{"formula": "Ca₂Cu₃AgGe₄", "sg": "P4̄m2", "xc": "DFT-r2SCAN", "imaginary dielectric function ε2 (interband only) at 0.5 eV": 56, "imaginary dielectric function ε2 (interband only) at 0.75 eV": 33, "imaginary dielectric function ε2 (interband only) at 1 eV": 24, "imaginary dielectric function ε2 (interband only) at 1.25 eV": 26, "imaginary dielectric function ε2 (interband only) at 1.5 eV": 20, "imaginary dielectric function ε2 (interband only) at 2 eV": 7.6}
{"formula": "Ba₂TaOS₃", "sg": "Immm", "xc": "DFT-r2SCAN", "imaginary dielectric function ε2 (interband only) at 0.5 eV": 0.15, "imaginary dielectric function ε2 (interband only) at 0.75 eV": 0.27, "imaginary dielectric function ε2 (interband only) at 1 eV": 0.42, "imaginary dielectric function ε2 (interband only) at 1.25 eV": 0.45, "imaginary dielectric function ε2 (interband only) at 1.5 eV": 0.29, "imaginary dielectric function ε2 (interband only) at 2 eV": 0.22}
{"formula": "La₃Ni₂Cu₃", "sg": "Cmcm", "xc": "DFT-r2SCAN", "imaginary dielectric function ε2 (interband only) at 3 eV": 11, "imaginary dielectric function ε2 (interband only) at 5 eV": 5.3}
{"formula": "AgZn₂MnS₄", "sg": "I4̄2m", "xc": "DFT-r2SCAN", "imaginary dielectric function ε2 (interband only) at 0.5 eV": 13, "imaginary dielectric function ε2 (interband only) at 0.75 eV": 8.4, "imaginary dielectric function ε2 (interband only) at 1 eV": 5.3, "imaginary dielectric function ε2 (interband only) at 1.25 eV": 3.3, "imaginary dielectric function ε2 (interband only) at 1.5 eV": 1.4, "imaginary dielectric function ε2 (interband only) at 2 eV": 0.52}
{"formula": "BaSi₆", "sg": "Im3̄m", "xc": "DFT-r2SCAN", "imaginary dielectric function ε2 (interband only) at 3 eV": 33, "imaginary dielectric function ε2 (interband only) at 5 eV": 9.7}
{"formula": "YCo₂BP", "sg": "I4mm", "xc": "DFT-r2SCAN", "imaginary dielectric function ε2 (interband only) at 0.5 eV": 28, "imaginary dielectric function ε2 (interband only) at 0.75 eV": 26, "imaginary dielectric function ε2 (interband only) at 1 eV": 30, "imaginary dielectric function ε2 (interband only) at 1.25 eV": 23, "imaginary dielectric function ε2 (interband only) at 1.5 eV": 18, "imaginary dielectric function ε2 (interband only) at 2 eV": 19}
{"formula": "NiPt₅Ag₂", "sg": "I4/mmm", "xc": "DFT-r2SCAN", "imaginary dielectric function ε2 (interband only) at 3 eV": 11, "imaginary dielectric function ε2 (interband only) at 5 eV": 4.7}
{"formula": "ordered Hf₀.₅Zr₀.₅Co", "sg": "P4/mmm", "xc": "DFT-r2SCAN", "imaginary dielectric function ε2 (interband only) at 0.5 eV": 19, "imaginary dielectric function ε2 (interband only) at 0.75 eV": 21, "imaginary dielectric function ε2 (interband only) at 1 eV": 19, "imaginary dielectric function ε2 (interband only) at 1.25 eV": 14, "imaginary dielectric function ε2 (interband only) at 1.5 eV": 12, "imaginary dielectric function ε2 (interband only) at 2 eV": 15}
{"formula": "BaCa₂LaTe₄", "sg": "P2/m", "xc": "r2SCAN+rVV10", "imaginary dielectric function ε2 (interband only) at 0.5 eV": 0.28, "imaginary dielectric function ε2 (interband only) at 0.75 eV": 1.7, "imaginary dielectric function ε2 (interband only) at 1 eV": 1.1, "imaginary dielectric function ε2 (interband only) at 1.25 eV": 1.7, "imaginary dielectric function ε2 (interband only) at 1.5 eV": 0.78, "imaginary dielectric function ε2 (interband only) at 2 eV": 0.48}
{"formula": "Cr3Ga", "sg": "Pm-3n", "xc": "DFT-r2SCAN", "imaginary dielectric function ε2 (interband only) at 0.5 eV": 42, "imaginary dielectric function ε2 (interband only) at 0.75 eV": 39, "imaginary dielectric function ε2 (interband only) at 1 eV": 24, "imaginary dielectric function ε2 (interband only) at 1.25 eV": 17, "imaginary dielectric function ε2 (interband only) at 1.5 eV": 19, "imaginary dielectric function ε2 (interband only) at 2 eV": 18}
{"formula": "La₂Ni₂Rh", "sg": "Immm", "xc": "DFT-r2SCAN", "imaginary dielectric function ε2 (interband only) at 0.5 eV": 51, "imaginary dielectric function ε2 (interband only) at 0.75 eV": 33, "imaginary dielectric function ε2 (interband only) at 1 eV": 34, "imaginary dielectric function ε2 (interband only) at 1.25 eV": 27, "imaginary dielectric function ε2 (interband only) at 1.5 eV": 24, "imaginary dielectric function ε2 (interband only) at 2 eV": 25}
{"formula": "Ti4CuAuN2", "sg": "P-6m2", "xc": "DFT-r2SCAN", "imaginary dielectric function ε2 (interband only) at 3 eV": 14, "imaginary dielectric function ε2 (interband only) at 5 eV": 9.1}
{"formula": "Y₂Ni₃Ge₄", "sg": "Cmce", "xc": "DFT-r2SCAN", "imaginary dielectric function ε2 (interband only) at 0.5 eV": 78, "imaginary dielectric function ε2 (interband only) at 0.75 eV": 47, "imaginary dielectric function ε2 (interband only) at 1 eV": 36, "imaginary dielectric function ε2 (interband only) at 1.25 eV": 31, "imaginary dielectric function ε2 (interband only) at 1.5 eV": 25, "imaginary dielectric function ε2 (interband only) at 2 eV": 19}
{"formula": "Sc₂ZrZn₅", "sg": "Amm2", "xc": "DFT-r2SCAN", "imaginary dielectric function ε2 (interband only) at 0.5 eV": 50, "imaginary dielectric function ε2 (interband only) at 0.75 eV": 41, "imaginary dielectric function ε2 (interband only) at 1 eV": 39, "imaginary dielectric function ε2 (interband only) at 1.25 eV": 31, "imaginary dielectric function ε2 (interband only) at 1.5 eV": 25, "imaginary dielectric function ε2 (interband only) at 2 eV": 17}
{"formula": "Mg₂Ir", "sg": "I4/mmm", "xc": "DFT-r2SCAN", "imaginary dielectric function ε2 (interband only) at 3 eV": 9.2, "imaginary dielectric function ε2 (interband only) at 5 eV": 6.7}
{"formula": "Sr2Mg6RhIr", "sg": "Fm-3m", "xc": "DFT-r2SCAN", "imaginary dielectric function ε2 (interband only) at 3 eV": 12, "imaginary dielectric function ε2 (interband only) at 5 eV": 3.6}
{"formula": "Ta₄Ir₅Ga", "sg": "Pmmm", "xc": "DFT-r2SCAN", "imaginary dielectric function ε2 (interband only) at 3 eV": 23, "imaginary dielectric function ε2 (interband only) at 5 eV": 14}
{"formula": "ScTaIr₂", "sg": "Pm", "xc": "DFT-r2SCAN", "imaginary dielectric function ε2 (interband only) at 0.5 eV": 43, "imaginary dielectric function ε2 (interband only) at 0.75 eV": 40, "imaginary dielectric function ε2 (interband only) at 1 eV": 39, "imaginary dielectric function ε2 (interband only) at 1.25 eV": 33, "imaginary dielectric function ε2 (interband only) at 1.5 eV": 30, "imaginary dielectric function ε2 (interband only) at 2 eV": 22}
{"formula": "TiTa₃Fe₄", "sg": "P4/mmm", "xc": "DFT-r2SCAN", "imaginary dielectric function ε2 (interband only) at 0.5 eV": 40, "imaginary dielectric function ε2 (interband only) at 0.75 eV": 21, "imaginary dielectric function ε2 (interband only) at 1 eV": 23, "imaginary dielectric function ε2 (interband only) at 1.25 eV": 26, "imaginary dielectric function ε2 (interband only) at 1.5 eV": 26, "imaginary dielectric function ε2 (interband only) at 2 eV": 25}
{"formula": "LaPdAg₂In₄", "sg": "R3̄m", "xc": "DFT-r2SCAN", "imaginary dielectric function ε2 (interband only) at 0.5 eV": 71, "imaginary dielectric function ε2 (interband only) at 0.75 eV": 38, "imaginary dielectric function ε2 (interband only) at 1 eV": 24, "imaginary dielectric function ε2 (interband only) at 1.25 eV": 24, "imaginary dielectric function ε2 (interband only) at 1.5 eV": 20, "imaginary dielectric function ε2 (interband only) at 2 eV": 23}
{"formula": "Ba₂PtSn₆", "sg": "P3̄m1", "xc": "DFT-r2SCAN", "imaginary dielectric function ε2 (interband only) at 0.5 eV": 50, "imaginary dielectric function ε2 (interband only) at 0.75 eV": 43, "imaginary dielectric function ε2 (interband only) at 1 eV": 39, "imaginary dielectric function ε2 (interband only) at 1.25 eV": 30, "imaginary dielectric function ε2 (interband only) at 1.5 eV": 27, "imaginary dielectric function ε2 (interband only) at 2 eV": 20}
{"formula": "MgAuGa3", "sg": "P21/m", "xc": "DFT-r2SCAN", "imaginary dielectric function ε2 (interband only) at 0.5 eV": 93, "imaginary dielectric function ε2 (interband only) at 0.75 eV": 75, "imaginary dielectric function ε2 (interband only) at 1 eV": 60, "imaginary dielectric function ε2 (interband only) at 1.25 eV": 57, "imaginary dielectric function ε2 (interband only) at 1.5 eV": 56, "imaginary dielectric function ε2 (interband only) at 2 eV": 38}
{"formula": "Sr₂Pd₃CuGe₄", "sg": "P4̄m2", "xc": "DFT-r2SCAN", "imaginary dielectric function ε2 (interband only) at 3 eV": 11, "imaginary dielectric function ε2 (interband only) at 5 eV": 6.3}
{"formula": "La₂MgRh₄As₃", "sg": "P4̄m2", "xc": "DFT-r2SCAN", "imaginary dielectric function ε2 (interband only) at 0.5 eV": 54, "imaginary dielectric function ε2 (interband only) at 0.75 eV": 35, "imaginary dielectric function ε2 (interband only) at 1 eV": 33, "imaginary dielectric function ε2 (interband only) at 1.25 eV": 22, "imaginary dielectric function ε2 (interband only) at 1.5 eV": 15, "imaginary dielectric function ε2 (interband only) at 2 eV": 16}
{"formula": "Rh₂CoAl", "sg": "P4/mmm", "xc": "DFT-r2SCAN", "imaginary dielectric function ε2 (interband only) at 3 eV": 17, "imaginary dielectric function ε2 (interband only) at 5 eV": 5.6}
{"formula": "Y2ScRhGa3Ge2", "sg": "Amm2", "xc": "DFT-r2SCAN", "imaginary dielectric function ε2 (interband only) at 0.5 eV": 20, "imaginary dielectric function ε2 (interband only) at 0.75 eV": 10, "imaginary dielectric function ε2 (interband only) at 1 eV": 10, "imaginary dielectric function ε2 (interband only) at 1.25 eV": 20, "imaginary dielectric function ε2 (interband only) at 1.5 eV": 24, "imaginary dielectric function ε2 (interband only) at 2 eV": 20}
{"formula": "ZrRh₅In₂", "sg": "I4/mmm", "xc": "DFT-r2SCAN", "imaginary dielectric function ε2 (interband only) at 3 eV": 18, "imaginary dielectric function ε2 (interband only) at 5 eV": 7.8}
{"formula": "Zn5Ga", "sg": "Cmmm", "xc": "DFT-r2SCAN", "imaginary dielectric function ε2 (interband only) at 3 eV": 9.4, "imaginary dielectric function ε2 (interband only) at 5 eV": 1.5}
{"formula": "Sc₆Ru₅Pt", "sg": "Cmmm", "xc": "DFT-r2SCAN", "imaginary dielectric function ε2 (interband only) at 3 eV": 12, "imaginary dielectric function ε2 (interband only) at 5 eV": 12}
{"formula": "La₂NbIr₃Ge₄", "sg": "P4̄m2", "xc": "DFT-r2SCAN", "imaginary dielectric function ε2 (interband only) at 0.5 eV": 54, "imaginary dielectric function ε2 (interband only) at 0.75 eV": 36, "imaginary dielectric function ε2 (interband only) at 1 eV": 25, "imaginary dielectric function ε2 (interband only) at 1.25 eV": 24, "imaginary dielectric function ε2 (interband only) at 1.5 eV": 24, "imaginary dielectric function ε2 (interband only) at 2 eV": 15}
{"formula": "Sc₆As₃Se₂S", "sg": "C2/m", "xc": "DFT-r2SCAN", "imaginary dielectric function ε2 (interband only) at 3 eV": 7.9, "imaginary dielectric function ε2 (interband only) at 5 eV": 9.0}
{"formula": "MgTiRhIn", "sg": "P4mm", "xc": "DFT-r2SCAN", "imaginary dielectric function ε2 (interband only) at 0.5 eV": 56, "imaginary dielectric function ε2 (interband only) at 0.75 eV": 57, "imaginary dielectric function ε2 (interband only) at 1 eV": 44, "imaginary dielectric function ε2 (interband only) at 1.25 eV": 29, "imaginary dielectric function ε2 (interband only) at 1.5 eV": 31, "imaginary dielectric function ε2 (interband only) at 2 eV": 20}